Computed values

## Au3NbTe4 (P-42m)
HSE06 results
remark: doubtful: it includes the strain energy of another functional's geometry
E_form: -0.1 eV per atom

## YZn2Ga (Cmcm)
PBEsol results
E_form: -0.5 eV per atom

## CoTaW6 (P4/mmm)
PBEsol results
E_form: 0.1 eV per atom

## CNb10Si6 (P-31m)
r2SCAN results
E_form: -0.8 eV per atom

## Hg3La2Pt3 (Amm2)
PBEsol results
E_form: -0.6 eV per atom

## CrHf2N5TiW (Imm2)
MACE-MPA-0 (machine-learned potential) results
E_form: -1.2 eV per atom

## LiTmS2 (R-3m)
r2SCAN results
E_form: -2.0 eV per atom

## chalcopyrite As2CdSn
PET-MAD-S 1.6 (machine-learned potential) results
E_form: -0.2 eV per atom
measured: formation enthalpy -60.7 kJ/mol

## C4MoSiTa2 (P3m1)
r2SCAN results
E_form: 0.1 eV per atom

## HfIr2Mg2TiZn2 (P-4m2)
rev-vdW-DF2 results
E_form: -0.5 eV per atom

## V7AlN2 (Fm-3m)
r2SCAN results
E_form: -0.6 eV per atom

## Se8V9 (P1)
PET-OMAD-S (machine-learned potential) results
E_form: -0.7 eV per atom

## Pb3Se2SnTe2 (Cmmm)
MACE-MPA-0 (machine-learned potential) results
E_form: -0.4 eV per atom

## Y2Ni3MnGe4 (P-4m2)
MACE-MPA-0 (machine-learned potential) results
E_form: -0.6 eV per atom

## Al6Ge2Mn (P-62m)
LDA results
E_form: -0.1 eV per atom

## As7Ga2In5 (R3m)
r2SCAN results
E_form: -0.4 eV per atom

## GaPt6Ta (Cmmm)
r2SCAN results
E_form: -0.6 eV per atom

## Ga2La5Sn (I4/mcm)
LDA results
remark: doubtful: it includes the strain energy of another functional's geometry
E_form: -0.5 eV per atom

## Cs3FeO4 (I4/mmm)
LDA results
remark: doubtful: it includes the strain energy of another functional's geometry
E_form: -1.4 eV per atom

## MnGa2Al6 (P-62c)
r2SCAN results
E_form: 0.0 eV per atom

## Ni5Ru4 (I4/mmm)
GAM results
E_form: 0.2 eV per atom

## NRu2 (I4_1/amd)
PBEsol results
E_form: 0.4 eV per atom

## Se8VW3 (Imm2)
r2SCAN+rVV10 results
remark: doubtful: it includes the strain energy of another functional's geometry
E_form: -0.6 eV per atom

## Ag2MgS4Sn (I222)
AM05 results
E_form: -0.5 eV per atom